Relaxed structures from a DFT study of the reaction MoO2F2* → MoO2F* + F* on Mo(110) precovered with 10.7 NH per nm²

They can include metastable forms and reference structures, such as a clean host or a free molecule. Learned potentials proposed many of the starting structures, and made any amorphous part.

A slab (H12Mo64N12), relaxed in rev-vdW-DF2 with the first 32 atoms held:
88
Lattice="10.9074 0 0 -3.6358 10.2836 0 0 0 22.5" pbc="T T F"
Mo 0 0 6
Mo 2.727 0 6
Mo 5.454 0 6
Mo 8.181 0 6
Mo -0.909 2.571 6
Mo 1.818 2.571 6
Mo 4.545 2.571 6
Mo 7.272 2.571 6
Mo -1.818 5.142 6
Mo 0.909 5.142 6
Mo 3.636 5.142 6
Mo 6.363 5.142 6
Mo -2.727 7.713 6
Mo 0 7.713 6
Mo 2.727 7.713 6
Mo 5.454 7.713 6
Mo 0.909 1.285 8.226
Mo 3.636 1.285 8.226
Mo 6.363 1.285 8.226
Mo 9.089 1.285 8.226
Mo 0 3.856 8.226
Mo 2.727 3.856 8.226
Mo 5.454 3.856 8.226
Mo 8.181 3.856 8.226
Mo -0.909 6.427 8.226
Mo 1.818 6.427 8.226
Mo 4.545 6.427 8.226
Mo 7.272 6.427 8.226
Mo -1.818 8.998 8.226
Mo 0.909 8.998 8.226
Mo 3.636 8.998 8.226
Mo 6.363 8.998 8.226
Mo 7.293 2.509 10.449
Mo 4.566 2.555 10.441
Mo -1.796 5.106 10.439
Mo 3.65 5.114 10.442
Mo 6.385 5.068 10.44
Mo 0.88 5.214 10.438
Mo 5.469 7.627 10.434
Mo 2.73 7.693 10.443
Mo 4.567 10.215 10.447
Mo -0.884 2.574 10.455
Mo 1.819 2.62 10.49
Mo -2.685 7.67 10.482
Mo -0.029 7.763 10.469
Mo -3.579 10.271 10.508
Mo 1.818 10.281 10.451
Mo 2.716 0.029 10.557
Mo 2.686 4.03 12.596
Mo 1.906 6.491 12.564
Mo 6.484 8.594 12.645
Mo 9.193 0.918 12.662
Mo 8.29 3.462 12.691
Mo -0.079 4.243 12.722
Mo 7.406 5.999 12.668
Mo 4.622 6.4 12.716
Mo 3.747 8.935 12.728
Mo 1.067 9.056 12.721
Mo 6.444 1.198 12.761
Mo 3.678 1.426 12.778
Mo 0.814 1.667 12.777
Mo 5.489 3.78 12.755
Mo -0.946 6.856 12.78
Mo -1.86 9.462 12.969
N 8.068 7.698 13.72
N 7.131 10.247 13.727
N -0.914 2.582 13.776
N -1.79 5.159 13.755
N 7.772 0.234 13.999
N 4.984 0.42 13.995
N 6.83 2.831 14.006
N 3.922 3.143 13.96
N 5.886 5.409 13.98
N 5.024 7.963 13.994
N -0.348 8.411 14.042
N 2.225 0.873 14.104
H 10.771 0.004 14.757
H 9.934 2.602 14.805
H 9.071 5.141 14.786
H 8.089 7.65 14.751
H 7.804 0.187 15.024
H 4.999 0.375 15.021
H 6.834 2.784 15.032
H 3.88 3.164 14.986
H 5.92 5.411 15.006
H 5.089 7.946 15.018
H 2.333 0.921 15.126
H -0.211 8.451 15.06
